DFT results

crystal; symmetry; system; theory; remark; ¹⁷O hyperfine coupling (Axx + Ayy + Azz)/3 [MHz]; ¹⁷O anisotropic hfi parameter (A∥ − a)/2 [MHz]
alpha-quartz SiO2; P3221; Al on Si's site next to interstitial H, charge +1, spin 1/2, about C1 symmetry, nucleus: O with 2 Si at 1.59 to 1.63 Å, 2.62 Å from the atom with the most spin; r2SCAN on HSE06 geometries; "HSE06, which gave the structure, may spread the hole too far; in a test radical the isotropic part was over 25% off the all-electron value"; -2.53; -5.78